1. GaN, aluminum dopant on a gallium site neighboring a scandium dopant on a gallium site (Al(Ga)–Sc(Ga)), charge 0, atom: Al with 4 N at 1.88 to 1.91 Å, part of the defect: HSE06 ΔSCF on r2SCAN geometries (remark: such values missed their lab check, which had only other elements) Al 2p core-level binding energy shift relative to substitutional Al on the Ga site in charge state 0 -0.05 eV
2. amorphous oxide with a metal composition of In:Ga:Zn = 4:1:1, metal with a share of the trapped electrons at interstitial H (charge -1; with two electrons trapped on metals): HSE06 ΔSCF on r2SCAN geometries (remark: not checked against measurements; a learned potential made the glass; some sites may ionize in a larger cell; some sites aren't minima in HSE06; most sites include a lasting rearrangement of the glass; most sites are probably less stable than at charge +1) site-to-site variation (1σ) in the In 3d core-level shift across the 46 sites where the atom in question is In 0.37 eV
3. the gas-phase reaction Ru(cyclo[CHCHCHCHN])(EtCp) + SiH(OSiH3)3 → RuH(cyclo[CHCHCHCHN]) + Si(OSiH3)3(cyclo[C(CH2CH3)CHCHCHCH]), second reactant: a molecular model of a hydride; surface modeled: silica: r2SCAN-D4//ωB97X-D3(BJ) (remark: not checked against measurements) molar reaction enthalpy Δ_rH at T = 298 K 330.2 kJ/mol
4. alpha-MoB: RPBE (remark: not checked against measurements) ρ₀λ product along a (constant mean free path approximation) 9.37 ×10⁻¹⁶ Ω m², c-axis ρ₀λ figure of merit in the constant-mean-free-path approximation 14.0 ×10⁻¹⁶ Ω m², direction-averaged ρ₀λ product (constant mean free path approximation) 10.5 ×10⁻¹⁶ Ω m²
5. SiH3(NMe2) adsorbed on fluorinated wurtzite ZnO(0001), with 5.6 bridging F per nm², undissociated, 0.92 molecules/nm²: r2SCAN+rVV10 (remark: the slab has an unscreened polarization field; a bond of the surface opens) q_ads (Bader, net) 0.35 e, vacuum energy level shift on adsorption -0.49 eV
6. the reaction Mo(C6H6)2* + O* → Mo(cyclo[CCHCHCHCHCH])(C6H6)* + OH* on Mo(321): harmonic transition-state theory on r2SCAN+rVV10//rev-vdW-DF2 (remark: the same calculation in rev-vdW-DF2 missed its lab check on barriers; an adsorbate's ring lies on the surface, and has nearly left its metal; the barrier may be far too high, as the path may not begin at the reactant's lowest pose) log10 of the forward rate constant in s⁻¹ at 200 °C, per site at unit coverages -2.7, log10 of the forward rate constant in s⁻¹ at 300 °C, per site at unit coverages -0.1, log10 of the forward rate constant in s⁻¹ at 400 °C, per site at unit coverages 1.8, log10 of the reverse rate constant in s⁻¹ at 300 °C, per site at unit coverages 0.0
7. La_Hf near the a-HfO₂/a-SiO₂ interface, z = 0.4 Å into a-SiO₂ (z = 0 at interface 2), bonding neighbors: 7 O: HSE06 (remark: one site in one model) total spin magnetic moment (q = -1) 0.00 Bohr magnetons, shortest bond distance from the La atom, to a neighbouring O, charge state -1 2.290 angstrom, IAO charge of the La atom, charge state -1 1.25 e
8. gaseous MoBrCl4: ωB97X-D3(BJ) μ_tot 1.00 D
9. H-terminated Si(111) (one H per surface Si atom), band of the antisymmetric Si-C stretch of CH3 bonded to Si (mixed with the rock of CH3 bonded to Si; 2 modes per cell) at the reacting site after the step Si-H* + SiMe3(NMe2) → Si-SiMe3* + HNMe2, in-plane cell area of 1.2 nm²: r2SCAN+rVV10 (remark: the product may have lower forms) average length of the bonds undergoing the stretching vibration 1.872 angstrom, Cartesian interatomic force constant along the bond 14.1 eV/Å², contrib. of named motion to band 50 %
10. Si-O bond cleavage in SiF₃-OH by H₂PO₄⁻ in aqueous solution, associative attack at 1 molar etchant, with 3 more water molecules included explicitly: ωB97M-V/SMD//B3LYP-D4 (remark: this method missed its lab check) electronic energy of the product complex relative to the isolated reactants -34.9 kJ/mol
11. Y,V co-doped antipolar orthorhombic Pbca HfO₂ with 3.12% Y and 3.12% V on the cation sites, cell and ions relaxed to zero stress, single Hf₃₀YVO₆₄ SQS cell: PBEsol (remark: not checked against measurements) minimum pseudocubic lattice parameter 4.989 angstrom, intermediate pseudocubic lattice constant 5.048 angstrom, longest pseudocubic lattice constant 5.216 angstrom
12. In at the coincidence interface of Ru(0001) with Ti-terminated TiN(111), substituting for Ru 1.2 Å from the interface plane, one solute atom per 1.01 nm², matched at 16:13 surface cells, rotated by 13.9°, TiN strained by 0.3% and 0.3%: r2SCAN (remark: not checked against measurements; an idealized interface, with no sites tried inside the TiN) solute segregation energy, referenced to a substitutional site in bulk Ru (negative values favour segregation) -0.46 eV
13. Al3Ti (I4/mmm), free-standing 1.83 nm thick (101) film, D022 structure, 21 atomic layers, both faces Al-terminated and cut 0.87 Å above the next Al layer: RPBE on rescaled r2SCAN geometries density of states at the Fermi level 0.414 states/(eV atom)
14. amorphous In-Zn-O with In:Zn = 1:2, O atom (neighbours In at 2.09 Å (which has 5 O), In at 2.13 Å (6 O), In at 2.27 Å (6 O), Zn at 2.30 Å (5 O)), pristine structure from quench run 2, 1 eV line broadening, absolute energy scale set by the measured peak of ZnO: r2SCAN with half a core hole (remark: not checked against measurements; a learned potential made the glass) O K-edge σ_abs at peak 1 of 3 1.11 Mb, O K-edge absorption cross section at the 2nd of 3 peaks 0.84 Mb, σ_peak (O K-edge XAS, peak 3 of 3) 0.78 Mb
15. H-terminated Ge(110) (one H per surface Ge atom), etch step (*Ge)(*GeH)2Ge• + Br2(g) → (*Ge)(*GeH)2GeBr + Br(g) (the dangling bond taking Br from Br2), simulation cell of 1.36 nm²: r2SCAN+rVV10 (remark: its k-points omit Γ, so the gap may be too wide) calculated band gap of the thin slab before the reaction step, including surface states 0.81 eV, calculated thin-slab band gap including surface states after the reaction step and removal of any gaseous product 2.11 eV
16. m-HfO₂, tungsten dopant on a hafnium site neighboring a vacant hafnium site (W(Hf)–Va(Hf)), charge -3, spin 1/2, about C1 symmetry, nucleus: Hf with 7 O at 2.06 to 2.25 Å, 3.48 Å from the atom with the most spin: DD-PBE0 on HSE06 geometries (remark: hardly checked against measurements for such a metal; the isotropic part lacks core polarization) Hf-177 isotropic HFCC 9.27 MHz, axial part (A∥ − A_iso)/2 of the ¹⁷⁷Hf hyperfine tensor -0.21 MHz
17. interstitial-type O defect near the boundary of non-crystalline Al₂O₃ on non-crystalline InGaZnO₄, 1.5 Å into the amorphous InGaZnO4 from interface 2, bonded to 1 In + 2 O at charge +2, bonded to 1 Al + 1 Ga + 1 In + 1 Zn at charge -2: HSE06 (remark: one site in one model; a metastable level; the glass itself may hold the carrier; its depth differs with its charge; this method missed its lab check) defect level (0/-1) above E_V of a-InGaZnO₄ 2.00 eV, energy from the 0/-1 transition level up to the amorphous InGaZnO₄ CBM 0.63 eV, defect level (0/-1) above E_V of a-Al₂O₃ 1.88 eV, energy from the 0/-1 transition level up to the amorphous Al₂O₃ CBM 3.56 eV
18. 1L-WS₂, etch step O3(g) → O (on 1 S) + O2 (near the surface, with no covalent bond to it) (O3 breaking its O-O bond), surface area of 1.39 nm² per cell: rev-vdW-DF2//r2SCAN+rVV10 (remark: not checked against measurements; a spin crossing wasn't calculated; its electronic state is in doubt) reverse activation energy 2.20 eV
19. AlN, magnesium dopant on an aluminum site neighboring a zinc dopant on an aluminum site (Mg(Al)–Zn(Al)), charge -1, spin 1/2, about Cs symmetry, nucleus: Al with 4 N at 1.86 to 1.90 Å, 1.86 Å from the atom with the most spin, mean of 2 alike: r2SCAN on HSE06 geometries (remark: the isotropic part lacks core polarization) isotropic component of the aluminum-27 hyperfine interaction -23.0 MHz, ²⁷Al dipolar hyperfine coupling b (A_∥ = a_iso + 2b) 0.47 MHz
20. α-Al₂O₃, chromium dopant on an aluminum site (Cr(Al)), charge state -1, 4 unpaired electrons, free-carrier scattering neglected, defect concentration 1 × 10²⁰ cm⁻³: r2SCAN + T-matrix and Boltzmann transport (remark: this method missed its lab check on dopants that give free carriers; the defect's scattering is probably a little low; leaves out scattering by the defect's spin or reorientation) average inverse phonon lifetime due to defects at 2 THz 4.6 ns⁻¹, average inverse phonon lifetime due to defects at 3 THz 47 ns⁻¹, average inverse phonon lifetime due to defects at 4 THz 200 ns⁻¹, average inverse phonon lifetime due to defects at 6 THz 180 ns⁻¹, average inverse phonon lifetime due to defects at 8 THz 130 ns⁻¹, average inverse phonon lifetime due to defects at 12 THz 120 ns⁻¹
21. the gas-phase abstraction Ru(dmbd)(CO)3 + Br → Ru(CH3C(CH2)C(CH2)CH2)(CO)3 + HBr, dmbd: 2,3-dimethylbutadiene: PBE0-D3(BJ)//ωB97X-D3(BJ) (remark: the same calculation in ωB97M-V missed its lab check on activation energies; the saddle lies below the separated products) activation enthalpy ΔH‡ at 298 K for the doublet pathway from isolated reactants -1.2 kJ/mol
22. amorphous In-Ga-O with In:Ga = 3:1, In atom (bonded to 5 O; to 6 O without the defect; 2.20 Å from the defect) at an O vacancy (charge 0; the missing O was bonded to 4 In; nearest metals In at 1.5 Å, In at 2.2 Å, In at 2.2 Å, In at 2.5 Å and In at 3.7 Å): LAK on r2SCAN geometries (remark: such values missed their lab check, which had only other elements; a learned potential made the glass) ¹¹⁵In NQCC (C_Q) -139 MHz
23. ordered Hf₀.₅Zr₀.₅O₂ (Pc, No. 7), titanium dopant on a hafnium site neighboring an interstitial hydrogen atom (Ti(Hf)–Hᵢ), polar orthorhombic phase, Hf and Zr in alternate (001) planes, charge 0, spin 1/2, about C1 symmetry, nucleus: O with 1 H at 0.97 Å, 1 Ti at 2.15 Å, 1 Hf at 2.26 Å and 1 Zr at 2.33 Å, 2.15 Å from the atom with the most spin: HSE06 isotropic hyperfine parameter a for ¹⁷O 3.11 MHz, anisotropic ¹⁷O hyperfine coupling constant b (A∥ = a + 2b) -1.20 MHz, eQV_zz/h at the ¹⁷O nucleus -6.20 MHz, nuclear quadrupole coupling asymmetry η 0.09, Voronoi atomic spin population ρ 0.008 electrons, local p-channel spin population (PAW-sphere projection) -0.002 electrons
24. Pd₂Si (P6̄2m, No. 189), lithium dopant on a silicon site (Li(Si)), most favorable crystallographically distinct site, rich conditions limited only by the pure elements or spontaneous vacancies, no other intermetallics or compounds included: optB86b-vdW on r2SCAN geometries (remark: not checked against measurements) solution energy of Li under Pd-rich conditions, relative to bulk Li -1.26 eV, solution energy of Li under Si-rich conditions, relative to bulk Li 0.77 eV